formula, symmetry, system, method, theoretical Eg [eV], experimental value
orthorhombic LiCaBi, "Pnma, no. 62", -, HSEsol, 0.97, -
orthorhombic Ag2Te3, "Immm, no. 71", -, HSE06, 0.00, -
orthorhombic TaNb5Ru6, "Immm, no. 71", -, BEEF-vdW, 0.00, -
Hf3MnIr2, P4/mmm, -, PBEsol+SOC, 0.00, -
orthorhombic YAg2Al2, "Fmmm, no. 69", -, r²SCAN+D3(BJ)-ATM, 0.00, -
cubic NaO3Cl, -, -, r2SCAN, 6.23, -
triclinic Sr3Tl6As4P2, "P-1, no. 2", -, PBEsol, 0.00, -
monoclinic Si4PN3, "C2/m, no. 12", -, HSE06, 0.78, -
ζ-niobium pentoxide, -, -, DD-r²SCANH, 4.34, Nb2O5 (phase not stated): band gap 3.49 eV (approximate)
tetragonal V2WRh, "P4/mmm, no. 123", "(1 1 0) face, t_film = 6.4 Å", vdW-DF2, 0.00, -
tetragonal SrCuRhSb2, "P4/nmm, no. 129", "(1 0 0) face, t_film = 4.5 Å", WC, 0.00, -
tetragonal Cd2SnSe4, "I-4, no. 82", -, r2SCAN, 1.22, -
orthorhombic YTeO, "Cmce, no. 64", -, SCAN+rVV10, 0.00, -
rhombohedral Zr2S3, "R-3, no. 148", "(11-20) face, t_film = 9.2 Å", HISS, 0.00, -
tetragonal Pt5Cu, "P4/mmm, no. 123", "(1 1 0) face, t_film = 5.8 Å", r²SCAN+SOC, 0.00, -
tetragonal Ta2Mo, "I4/mmm, no. 139", "(1 1 0) face, t_film = 9.1 Å", HSE06, 0.00, -
RbSrCl2Br, P4/mbm, -, evGW0@r²SCAN, 7.57, -
Rh3Sn, Pm-3m, -, PBEsol+DMFT, 0.00, -
tetragonal Ta2WB2, "P4/mbm, no. 127", "(1 0 0) face, t_film = 18.2 Å", WC, 0.00, -
rhombohedral Rb3Ag3As2, "R-3m, no. 166", -, DSH, 2.26, -
Si7C, I-42m, "(100) surface, 5.2 Å film", HSE06, 0.45, -
HfTiS2, Imm2, -, LDA, 0.00, -
Sn3Se4, R-3m, "sheet, 2 layers", HSE06, 0.00, -
tetragonal CaRuCoSi2, "I-4m2, no. 119", -, PBEsol, 0.00, -